Calculated properties

| formula | case | theory | remark | result |
|---|---|---|---|---|
| single Ru atom on unsupported monolayer hexagonal BN with one B vacancy at 6% equibiaxial tensile strain | where it lands, in a periodic sheet of 71 atoms | HSE06+rVV10 on r2SCAN+rVV10 geometries | - | HOMO energy relative to the vacuum level on the atom's side -5.58 eV; lowest unoccupied level relative to vacuum on the atom side -3.39 eV |
| single Nb atom on freestanding monolayer 1H-WSe2 with a V_W defect | where it lands from above, in a periodic sheet of 80 atoms | r2SCAN+rVV10 | - | HOMO energy relative to the vacuum level on the atom's side -4.71 eV; lowest unoccupied level relative to vacuum on the atom side -4.40 eV |
| one Mn atom on free-standing monolayer h-BN with a divacancy | where it lands, in a periodic sheet of 70 atoms | r2SCAN+rVV10 | - | HOMO energy relative to the vacuum level on the atom's side -4.87 eV; lowest unoccupied level relative to vacuum on the atom side -3.22 eV |
| one Au atom on free-standing monolayer 1H-MoS2 with three empty S columns about one ring | where it lands, in a periodic sheet of 75 atoms | HSE06+rVV10 on r2SCAN+rVV10 geometries | - | HOMO energy relative to the vacuum level on the atom's side -5.86 eV; lowest unoccupied level relative to vacuum on the atom side -5.12 eV |
| one Cd atom on a freestanding ML h-BN membrane with a tetra-vacancy (N site and its three nearest-neighbour sites empty) | where it lands, in a periodic sheet of 68 atoms | HSE06+rVV10 on r2SCAN+rVV10 geometries | - | HOMO energy relative to the vacuum level on the atom's side -6.59 eV; lowest unoccupied level relative to vacuum on the atom side -5.52 eV |
| one In atom on free-standing monolayer 1H-MoTe2 with O in place of one Te of the upper face | where it lands from above, in a periodic sheet of 63 atoms | r2SCAN+rVV10 | - | HOMO energy relative to the vacuum level on the atom's side -4.21 eV; lowest unoccupied level relative to vacuum on the atom side -3.82 eV |
| Ir adatom on freestanding pristine h-BN monolayer, biaxially stretched by 2% | where it lands, in a periodic sheet of 72 atoms | HSE06+rVV10 on r2SCAN+rVV10 geometries | - | HOMO energy relative to the vacuum level on the atom's side -5.01 eV; lowest unoccupied level relative to vacuum on the atom side -2.67 eV |
| single Rh atom on free-standing monolayer 1H-MoS2 with one S of the top layer substituted by O | where it lands from above, in a periodic sheet of 81 atoms | r2SCAN+rVV10 | - | HOMO energy relative to the vacuum level on the atom's side -5.23 eV; lowest unoccupied level relative to vacuum on the atom side -4.57 eV |
| single Pd atom on freestanding 1H-phase MoS2 monolayer with both S atoms removed from each of two neighbouring columns | where it lands, in a periodic sheet of 77 atoms | HSE06+rVV10 on r2SCAN+rVV10 geometries | - | HOMO energy relative to the vacuum level on the atom's side -6.13 eV; lowest unoccupied level relative to vacuum on the atom side -4.93 eV |
| isolated Pd atom on free-standing monolayer h-BN with a 55-77 Stone-Wales defect | where it lands from above, in a periodic sheet of 72 atoms | r2SCAN+rVV10 | the atom heals the defect | HOMO energy relative to the vacuum level on the atom's side -4.76 eV; lowest unoccupied level relative to vacuum on the atom side -2.57 eV |
| isolated Cu atom on substrate-free 1H-WSe2 single layer with a same-side Se vacancy pair on nearest-neighbour sites of the upper face | where it lands from above, in a periodic sheet of 79 atoms | HSE06+rVV10 on r2SCAN+rVV10 geometries | - | HOMO energy relative to the vacuum level on the atom's side -4.95 eV; lowest unoccupied level relative to vacuum on the atom side -4.09 eV |
| free-standing monolayer 1H-WS2 with two neighbouring empty S columns | in a periodic sheet of 77 atoms | r2SCAN+rVV10 | - | HOMO level (vacuum level = 0) -5.85 eV; E_LUMO vs. vacuum -5.03 eV |
| one V atom on free-standing pristine monolayer GaS | where it lands, in a periodic sheet of 64 atoms | r2SCAN+rVV10 | - | HOMO energy relative to the vacuum level on the atom's side -4.64 eV; lowest unoccupied level relative to vacuum on the atom side -4.13 eV |
| isolated Ti atom on free-standing monolayer h-BN with a 55-77 Stone-Wales defect | where it lands from above, in a periodic sheet of 72 atoms | HSE06+rVV10 on r2SCAN+rVV10 geometries | the atom heals the defect | HOMO energy relative to the vacuum level on the atom's side -3.79 eV; lowest unoccupied level relative to vacuum on the atom side -2.31 eV |
| one Mo atom on free-standing monolayer 1H-WSe2 with two Se vacancies, one in each face and as close as they can be | where it lands, in a periodic sheet of 79 atoms | r2SCAN+rVV10 | - | HOMO energy relative to the vacuum level on the atom's side -4.80 eV; lowest unoccupied level relative to vacuum on the atom side -3.97 eV |
| single Co atom on freestanding pristine monolayer GaSe | where it lands, in a periodic sheet of 64 atoms | HSE06+rVV10 on r2SCAN+rVV10 geometries | - | HOMO energy relative to the vacuum level on the atom's side -5.92 eV; lowest unoccupied level relative to vacuum on the atom side -3.72 eV |
| one Bi atom on a free-standing 1H-MoSe2 monolayer with a top-bottom Se vacancy pair at the closest possible separation | where it lands, in a periodic sheet of 79 atoms | r2SCAN+rVV10 | - | HOMO energy relative to the vacuum level on the atom's side -5.27 eV; lowest unoccupied level relative to vacuum on the atom side -4.91 eV |
| one Ru atom on free-standing monolayer 1H-WSe2 with two neighbouring empty Se columns | where it lands, in a periodic sheet of 77 atoms | HSE06+rVV10 on r2SCAN+rVV10 geometries | - | HOMO energy relative to the vacuum level on the atom's side -5.31 eV; lowest unoccupied level relative to vacuum on the atom side -4.33 eV |
| one Al atom on free-standing pristine monolayer h-BN, at 6% biaxial tension | where it lands, in a periodic sheet of 72 atoms | HSE06+rVV10 on r2SCAN+rVV10 geometries | - | HOMO energy relative to the vacuum level on the atom's side -3.84 eV; lowest unoccupied level relative to vacuum on the atom side -2.37 eV |
| Ru single atom on free-standing 1L 1T-PtSe2 with one V_Pt | where it lands from above, in a periodic sheet of 47 atoms | r2SCAN+rVV10 | - | HOMO energy relative to the vacuum level on the atom's side -4.83 eV; lowest unoccupied level relative to vacuum on the atom side -4.56 eV |
| Pt adatom on freestanding pristine h-BN monolayer, biaxially stretched by 4% | where it lands, in a periodic sheet of 72 atoms | HSE06+rVV10 on r2SCAN+rVV10 geometries | - | HOMO energy relative to the vacuum level on the atom's side -5.97 eV; lowest unoccupied level relative to vacuum on the atom side -2.96 eV |
| single Cs atom on freestanding h-BN monolayer with a 21.8° tilt grain boundary of pentagon-heptagon (5-7) pairs containing B-B bonds | where it lands from above, in a periodic sheet of 96 atoms | r2SCAN+rVV10 | the cell has a second, opposite boundary | HOMO energy relative to the vacuum level on the atom's side -1.74 eV; lowest unoccupied level relative to vacuum on the atom side -1.06 eV |
| Li adatom on free-standing 1H-MoSe2 monolayer with a MoSe_6 vacancy, one Mo removed with all six nearest Se | where it lands, in a periodic sheet of 74 atoms | r2SCAN+rVV10 | - | HOMO energy relative to the vacuum level on the atom's side -5.37 eV; lowest unoccupied level relative to vacuum on the atom side -5.18 eV |
| single Sr adatom on a free-standing h-BN monolayer containing a single B vacancy | where it lands, in a periodic sheet of 71 atoms | r2SCAN+rVV10 | - | HOMO energy relative to the vacuum level on the atom's side -4.12 eV; lowest unoccupied level relative to vacuum on the atom side -3.56 eV |